| Crystal | Space group | Case | Theory | Remark | Result |
|---|---|---|---|---|---|
| AlN(0001), with NH2 on three in four of the top Al atoms and NH3 on the rest, after replacing 9.0 NH2 per nm² by Br | - | reaction NH2(surface) + 1/2 Br2(g) → Br(surface) + 1/2 N2(g) + H2(g), 1.00 nm² cell | rev-vdW-DF2//r2SCAN+rVV10 | not checked against measurements; a rebuilt layer, which a real surface needn't reach; the polar slab has an unscreened field | mean energy of reaction for building up this coverage from zero 0.00 eV |
| amorphous InGaZnO4 of low density (5.53 g/cm³) | - | O atom (bonded to 2 In and 1 Ga; 3.74 Å from the defect) at interstitial H (charge -1; as H on metal; nearest metals Ga at 1.5 Å, Ga at 2.5 Å, Ga at 2.6 Å, Zn at 3.2 Å and Ga at 3.4 Å) | r2SCAN meta-GGA | such values missed their lab check; a learned potential made the glass; usually not the lowest form at this charge; includes a lasting rearrangement of the glass | oxygen-17 quadrupolar coupling C_Q 5.32 MHz; quadrupolar asymmetry parameter ηQ 0.48 |
| Si | - | hydrogen in an interstitial position next to a substitutional tin dopant, charge 0, spin 1/2, about C3v symmetry, nucleus: H with 1 Si at 1.56 Å, part of the defect, 4.39 Å from the atom with the most spin | HSE06 hybrid DFT | this charge is never the stable one; sensitive to the k-mesh | Voronoi atomic spin population ρ 0.083 electrons; Ns↑ − Ns↓ in the atom's PAW sphere 0.043 electrons |
| elementary step CCO* + * → CO* + C* on Ru(101̄5) | - | - | rev-vdW-DF2 | this method missed its lab check | energy barrier for the surface reaction from the adsorbed initial state 0.57 eV |
| the gas-phase reaction Li(OMe) → LiH + HCHO | - | - | transition-state theory on r2SCAN-D4//PBE0-D3(BJ) | not checked against measurements; the saddle lies below the separated products | log10 k_uni (s⁻¹) in the high-pressure limit at 200 °C -8.7; log10 k_uni (s⁻¹) in the high-pressure limit at 300 °C -4.1; log10 k_uni (s⁻¹) in the high-pressure limit at 400 °C -0.9 |
| HfO₂ (Pca2₁) | - | single-domain (001) epitaxial film at -1% in-plane biaxial strain, 1 ∥ long axis, 3 ∥ polarization defined relative to the fluorite phase | DFT-LDA | not checked against measurements | piezoelectric modulus e33 -1.20 C m⁻²; piezoelectric modulus e31 -0.98 C m⁻²; piezoelectric modulus e32 -1.36 C m⁻²; piezoelectric modulus e15 -0.07 C m⁻²; piezoelectric modulus e24 0.78 C m⁻² |
| TaN | P-62m | interstitial O, under 1 bar each of H2O and H2, if no compound forms | RPBE on rescaled r2SCAN geometries | not checked against measurements | log10 of the oxygen solubility (atoms per host atom) at 100 °C -10.4; log10 of the oxygen solubility (atoms per host atom) at 400 °C -7.0; log10 of the oxygen solubility (atoms per host atom) at 800 °C -5.3 |
| Mo₃Al | Pm3̄n | aluminum vacancy defect | GGA-PBEsol | the same calculation in r2SCAN missed its lab check on diffusion in compounds | E_f,eff (300 °C, stoichiometric composition) 3.14 eV |
| gas-phase ion-pair formation e⁻ + tBuOH → (CH3)2COH⁺ + CH3⁻ + e⁻ | - | parent molecule: tert-butanol | r2SCAN-D4//ωB97X-D3(BJ) | not checked against measurements | thermochemical threshold at 0 K 9.54 eV |
| additional magnesium atom in the amorphous Ru₅₀Ta₅₀ matrix | - | geometry-optimized from the largest cavities, site average | r2SCAN meta-GGA | a learned potential made the glass | net Bader charge on Mg in the relaxed resting position 1.55 e; V_Bader(Mg) at the energy minimum 5.0 Å³; magnetic moment of Mg at its equilibrium site 0.0 μB; nearest-neighbour distance from Mg at its equilibrium position 2.51 angstrom |
| 3C-SiC | - | nitrogen-on-carbon substitution, N_defect = 1e20 cm^-3, charge state +1, free-carrier scattering omitted | r2SCAN + T-matrix and Boltzmann transport | this method missed its lab check on dopants that give free carriers; the change in the bonds probably reaches beyond the atoms calculated | mode-averaged phonon scattering rate at 2 THz due solely to defect-induced mass disorder 0.00033 ns⁻¹; mode-averaged phonon scattering rate at 3 THz due solely to defect-induced mass disorder 0.0017 ns⁻¹; mode-averaged phonon scattering rate at 4 THz due solely to defect-induced mass disorder 0.0058 ns⁻¹; mode-averaged phonon scattering rate at 6 THz due solely to defect-induced mass disorder 0.034 ns⁻¹; mode-averaged phonon scattering rate at 8 THz due solely to defect-induced mass disorder 0.16 ns⁻¹; mode-averaged phonon scattering rate at 12 THz due solely to defect-induced mass disorder 0.22 ns⁻¹ |
| amorphous In-Zn-O with In:Zn = 1:1 | - | O atom (of a hydroxyl; neighbours Zn at 2.17 Å (which has 5 O), In at 2.28 Å (6 O), In at 2.30 Å (6 O); H at 0.972 Å; 0.97 Å from the defect) at interstitial H (charge -1; as a hydroxyl; nearest metals In at 2.3 Å, In at 2.7 Å, Zn at 2.8 Å, In at 2.8 Å and Zn at 3.0 Å) | r2SCAN ΔSCF | a learned potential made the glass; it may ionize in a larger cell; metals trap two of the electrons, and in HSE06 such forms are almost never as stable as charge +1; includes a lasting rearrangement of the glass; without the cell's charged background, about 0.2 eV higher per unit of positive charge | ΔEB(O 1s) with respect to the pristine-film O average 1.24 eV |